DFT results

DFT (LDA) predicts that a (0001) slab of SiTa in P6₃/mmc, No. 194 (19.7 Å thin film) has a mean nearest-neighbour (NN) spacing of 2.435 Å, a film thickness (nucleus to nucleus) of 18.16 Å and a shortest nearest-neighbor distance of 2.412 Å. DFT (PBE) gives Al_B in BInP₂ in P4̄m2, No. 115 (1 in every 8 substituted) a cell length a of 3.655 Å, a c-axis length of 5.592 Å, an average bond length at the dopant site (4 nearest neighbors) of 2.419 Å and an atomic volume change ΔΩ/Ω0 of 3.373 %. DFT (PBEsol) predicts that the (11-20) surface of TaSi2C3 in P3m1 (4.7 Å film) has a mean nearest-neighbour (NN) spacing of 1.862 Å, a film thickness (nucleus to nucleus) of 3.356 Å and a shortest nearest-neighbor distance of 1.799 Å. r2SCAN+rVV10 gives the (100) surface of rutile VO2 in P42/mnm (6.8 Å film) a magnetic moment per atom of 0.33 μB/atom. PBE+D3(BJ) gives Au_Sn (site 2 of 2) in O₃PbSn₂ in P2₁/m, No. 11 (1 in every 8 substituted) a cell length a of 4.874 Å, a b lattice parameter of 3.746 Å, a c-axis length of 12.05 Å, an average bond length at the dopant site (4 nearest neighbors) of 2.580 Å and an atomic volume change ΔΩ/Ω0 of -1.104 %. DFT (PBE) gives a (112̄0) slab of As₂CoNi in P3̄m1, No. 164 (7.2 Å thin film) a DOS near EF (about ±0.2 eV) of 0.625 states/eV per atom. PBE+D3(BJ) gives a (101̄0) slab of Al₂GaInO₆ in P3̄m1, No. 164 (5.5 Å thin film) an E_vac − E_VBM of 6.42 eV. DFT (r2SCAN) gives Pb2SSe in P4/mmm a cell length a of 4.301 Å, a c-axis length of 6.078 Å, a mass per unit volume of 7.760 g/cm^3, a mean nearest-neighbour (NN) spacing of 3.039 Å and a shortest nearest-neighbor distance of 3.039 Å.